Calculated properties

## Cs3Bi2Cl9 in P-3m1
r2SCAN+rVV10 results
calculated density: 4.08 g cm⁻³
cohesive energy: 3.17 eV/atom
lab value: Cs3Bi2Cl9 (Pnma): density = 3.848 g/cm³ (298 K)

## TiMnGe in P$\bar{6}$2m, No. 189
DFT-r2SCAN results
calculated density: 6.36 g cm⁻³
decomposition energy (negative if stable): -100 meV per atom
cohesive energy: 4.51 eV/atom
total DOS at the Fermi energy: 0.36 per eV per atom

## thorium triselenide in P2$_1$/m, No. 11
rev-vdW-DF2 results
calculated density: 6.74 g cm⁻³
decomposition energy (negative if stable): 39 meV per atom
lab value: density = 6.69 g/cm³ (ZrSe3 type, directly measured, not X-ray)

## Ca2La2O5 in Cmcm
DFT-r2SCAN results
calculated density: 5.14 g cm⁻³
decomposition energy (negative if stable): 85 meV per atom
cohesive energy: 6.31 eV/atom

## Ba$_4$CuO$_5$ in Cmcm, No. 63
DFT-r2SCAN results
calculated density: 5.94 g cm⁻³
decomposition energy (negative if stable): 17 meV per atom
cohesive energy: 5.03 eV/atom

## AuCd$_3$CsTe$_4$ in C222
r2SCAN+rVV10 results
calculated density: 6.16 g cm⁻³
decomposition energy (negative if stable): 8 meV per atom
cohesive energy: 2.67 eV/atom

## vanadium dioxide(M1)
r2SCAN+U results
calculated density: 4.64 g cm⁻³
lab value: density = 4.65 g/cm³

## AuIn2 in I4/mmm
DFT-r2SCAN results
calculated density: 9.41 g cm⁻³
cohesive energy: 2.93 eV/atom
total DOS at the Fermi energy: 0.314 per eV per atom
lab value: AuIn2 (Fm-3m): density = 10.3 g/cm³

## KInP$_2$ in P$\bar{4}$2$_1$m, No. 113
r2SCAN+rVV10 results
calculated density: 3.02 g cm⁻³
cohesive energy: 3.07 eV/atom

## cesium bismuth bromide perovskite
r2SCAN+rVV10 results
calculated density: 4.82 g cm⁻³
cohesive energy: 2.91 eV/atom
lab value: density = 4.65 g/cm³

## Cs$_3$NaTe in Pm$\bar{3}$m, No. 221
DFT-PBE results
calculated density: 2.21 g cm⁻³
cohesive energy: 1.66 eV/atom

## V3AsSe3 in P63/m
DFT-r2SCAN results
calculated density: 5.37 g cm⁻³
decomposition energy (negative if stable): 59 meV per atom
cohesive energy: 4.36 eV/atom
total DOS at the Fermi energy: 0.54 per eV per atom

## Li2ThN2 in P-3m1
DFT-r2SCAN results
calculated density: 7.00 g cm⁻³
decomposition energy (negative if stable): -114 meV per atom
cohesive energy: 4.95 eV/atom
lab value: Li2ThN2 (P-3): density = 6.98 g/cm³ (X-ray density)

## K$_2$NaCo(CN)$_6$ in Fm$\bar{3}$m, No. 225, no spin
r2SCAN+rVV10 results
calculated density: 1.69 g cm⁻³
cohesive energy: 5.34 eV/atom

## HoHg$_2$ in P6/mmm, No. 191
DFT-PBE results
calculated density: 13.02 g cm⁻³
decomposition energy (negative if stable): 5 meV per atom
total DOS at the Fermi energy: 0.58 per eV per atom

## LiTi$_2$O$_4$ spinel
r2SCAN+U results
calculated density: 3.69 g cm⁻³
decomposition energy (negative if stable): 0 meV per atom
total DOS at the Fermi energy: 0.04 per eV per atom

## Li$_4$Cr$_2$Ti$_3$O$_{11}$ in C2/m, No. 12
DFT-r2SCAN results
calculated density: 3.85 g cm⁻³
decomposition energy (negative if stable): 71 meV per atom
cohesive energy: 5.69 eV/atom

## KBaNb2Se6 in Cm
DFT (LDA) results
calculated density: 5.63 g cm⁻³
total DOS at the Fermi energy: 0.12 per eV per atom

## Ge$_4$S$_3$Cl$_2$ in P$\bar{3}$m1, No. 164
rev-vdW-DF2 results
calculated density: 3.89 g cm⁻³
decomposition energy (negative if stable): 47 meV per atom

## SrSnSiO$_5$ in C2/c, No. 15
DFT-r2SCAN results
calculated density: 5.05 g cm⁻³
cohesive energy: 5.73 eV/atom

## AgNiF$_4$ in C2/m, No. 12
r2SCAN+U results
calculated density: 5.17 g cm⁻³

## GdMgAu in P-62m
DFT-PBE results
calculated density: 8.90 g cm⁻³
decomposition energy (negative if stable): -90 meV per atom
cohesive energy: 3.43 eV/atom
total DOS at the Fermi energy: 0.86 per eV per atom

## Ba$_2$FeOsO$_6$ in R$\bar{3}$m, No. 166
DFT-r2SCAN results
calculated density: 7.49 g cm⁻³
decomposition energy (negative if stable): 22 meV per atom
cohesive energy: 5.58 eV/atom

## lithium hexafluorophosphate in P4$_2$/mcm, No. 132
DFT-r2SCAN results
calculated density: 3.04 g cm⁻³
decomposition energy (negative if stable): 82 meV per atom
cohesive energy: 4.16 eV/atom
lab value: LiPF6 (R-3): density = 2.84 g/cm³